Compound, Symmetry, Functional, Remark, Result, expt.
AlN, F-43m, r²SCAN, -, implicit (volume expansion) part of the temperature derivative of the energy gap at 300 K -0.01 meV/K; thermal-expansion term of the zero-point band-gap renormalisation -7 meV; lattice-expansion term of the band-gap renormalisation at 300 K -8 meV, -
rhombohedral B4C, R-3m, r²SCAN, -, temperature derivative of the energy gap at 300 K -0.17 meV/K; band gap ZPR -245 meV; E_g(300 K) − E_g(static lattice) -263 meV; E_g(300 K) − E_g(0 K) -18 meV; average electronic contribution to the dielectric constant 7.80, -
CdIn2SiAs4, I-42m, r²SCAN, -, implicit (volume expansion) part of the temperature derivative of the energy gap at 300 K -0.13 meV/K; thermal-expansion term of the zero-point band-gap renormalisation -26 meV; lattice-expansion term of the band-gap renormalisation at 300 K -50 meV, -
CuAu-ordered copper indium disulfide, -, r²SCAN, -, implicit (volume expansion) part of the temperature derivative of the energy gap at 300 K -0.07 meV/K; thermal-expansion term of the zero-point band-gap renormalisation -19 meV; lattice-expansion term of the band-gap renormalisation at 300 K -28 meV, -
zinc-blende AlP, F-43m, r²SCAN, -, implicit (volume expansion) part of the temperature derivative of the energy gap at 300 K 0.02 meV/K; thermal-expansion term of the zero-point band-gap renormalisation 9 meV; lattice-expansion term of the band-gap renormalisation at 300 K 10 meV, -
BaCu2O2, I41/amd, r²SCAN, -, electron-phonon contribution to the band gap temperature coefficient at 300 K (fixed lattice) -0.20 meV/K; electron-phonon zero-point renormalization of the band gap (fixed lattice) -116 meV; constant-volume vibrational band-gap renormalisation at 300 K -151 meV, -
Mg2Mo3O8, P6_3mc, r²SCAN, -, electron-phonon contribution to the band gap temperature coefficient at 300 K (fixed lattice) -0.66 meV/K; electron-phonon zero-point renormalization of the band gap (fixed lattice) -869 meV; constant-volume vibrational band-gap renormalisation at 300 K -963 meV, -
La3CuSnSe7, P6_3, r²SCAN, -, implicit (volume expansion) part of the temperature derivative of the energy gap at 300 K 0.01 meV/K; thermal-expansion term of the zero-point band-gap renormalisation 3 meV; lattice-expansion term of the band-gap renormalisation at 300 K 4 meV, -
Cd4Te3Se, P-43m, r²SCAN, -, implicit (volume expansion) part of the temperature derivative of the energy gap at 300 K -0.04 meV/K; thermal-expansion term of the zero-point band-gap renormalisation -8 meV; lattice-expansion term of the band-gap renormalisation at 300 K -14 meV, -
InGe2TaO8, I-4m2, r²SCAN, -, temperature derivative of the energy gap at 300 K -0.89 meV/K; band gap ZPR -554 meV; E_g(300 K) − E_g(static lattice) -698 meV; E_g(300 K) − E_g(0 K) -144 meV; average electronic contribution to the dielectric constant 4.30, -
beta-YDS, -, r²SCAN, -, electron-phonon contribution to the band gap temperature coefficient at 300 K (fixed lattice) -0.98 meV/K; electron-phonon zero-point renormalization of the band gap (fixed lattice) -637 meV; constant-volume vibrational band-gap renormalisation at 300 K -792 meV, -
1:2 ordered perovskite barium magnesium niobium oxide, -, r²SCAN, -, temperature derivative of the energy gap at 300 K -0.47 meV/K; band gap ZPR -469 meV; E_g(300 K) − E_g(static lattice) -532 meV; E_g(300 K) − E_g(0 K) -63 meV; average electronic contribution to the dielectric constant 4.50, -
stannite CuZn2InS4, I-42m, r²SCAN, -, electron-phonon contribution to the band gap temperature coefficient at 300 K (fixed lattice) -0.28 meV/K; electron-phonon zero-point renormalization of the band gap (fixed lattice) -74 meV; constant-volume vibrational band-gap renormalisation at 300 K -127 meV, -
Y3InO6, R-3, r²SCAN, -, implicit (volume expansion) part of the temperature derivative of the energy gap at 300 K -0.12 meV/K; thermal-expansion term of the zero-point band-gap renormalisation -37 meV; lattice-expansion term of the band-gap renormalisation at 300 K -55 meV, -
AgInP2Se6, P-31c, r²SCAN, -, electron-phonon contribution to the band gap temperature coefficient at 300 K (fixed lattice) -0.40 meV/K; electron-phonon zero-point renormalization of the band gap (fixed lattice) -77 meV; constant-volume vibrational band-gap renormalisation at 300 K -162 meV, -
kesterite Ag2ZnSiSe4, -, r²SCAN, -, electron-phonon contribution to the band gap temperature coefficient at 300 K (fixed lattice) -0.18 meV/K; electron-phonon zero-point renormalization of the band gap (fixed lattice) -62 meV; constant-volume vibrational band-gap renormalisation at 300 K -89 meV, -
Ga4SbAs3, P-43m, r²SCAN, -, electron-phonon contribution to the band gap temperature coefficient at 300 K (fixed lattice) -0.22 meV/K; electron-phonon zero-point renormalization of the band gap (fixed lattice) -29 meV; constant-volume vibrational band-gap renormalisation at 300 K -76 meV, -
β-digallium triselenide, Cc, r²SCAN, -, temperature derivative of the energy gap at 300 K -0.69 meV/K; band gap ZPR -94 meV; E_g(300 K) − E_g(static lattice) -250 meV; E_g(300 K) − E_g(0 K) -156 meV; average electronic contribution to the dielectric constant 6.90, Ga2Se3 (phase not stated): electronic permittivity 8.9
Sr2Hf3O8, C2/m, r²SCAN, -, implicit (volume expansion) part of the temperature derivative of the energy gap at 300 K 0.00 meV/K; thermal-expansion term of the zero-point band-gap renormalisation -1 meV; lattice-expansion term of the band-gap renormalisation at 300 K 0.00 meV, -
barium ditelluride, I4/mcm, r²SCAN, -, electron-phonon contribution to the band gap temperature coefficient at 300 K (fixed lattice) -0.35 meV/K; electron-phonon zero-point renormalization of the band gap (fixed lattice) -57 meV; constant-volume vibrational band-gap renormalisation at 300 K -132 meV, -
Mg3Nb6O11, P-3m1, r²SCAN, "By 300 K the gap moves by over half of itself, which is too much for a theory of second order", implicit (volume expansion) part of the temperature derivative of the energy gap at 300 K 0.02 meV/K; thermal-expansion term of the zero-point band-gap renormalisation 10 meV; lattice-expansion term of the band-gap renormalisation at 300 K 13 meV, -
calcium dioxide, Pna2_1, r²SCAN, "The zero-point shift is larger than 1.5 eV, far beyond any that we have tested, so it's doubtful", implicit (volume expansion) part of the temperature derivative of the energy gap at 300 K -0.07 meV/K; thermal-expansion term of the zero-point band-gap renormalisation -19 meV; lattice-expansion term of the band-gap renormalisation at 300 K -32 meV, -
Cd8Te7Se, F-43m, r²SCAN, -, implicit (volume expansion) part of the temperature derivative of the energy gap at 300 K -0.03 meV/K; thermal-expansion term of the zero-point band-gap renormalisation -7 meV; lattice-expansion term of the band-gap renormalisation at 300 K -10 meV, -
TiGe2O6, C2/c, r²SCAN, -, electron-phonon contribution to the band gap temperature coefficient at 300 K (fixed lattice) -1.00 meV/K; electron-phonon zero-point renormalization of the band gap (fixed lattice) -630 meV; constant-volume vibrational band-gap renormalisation at 300 K -814 meV, -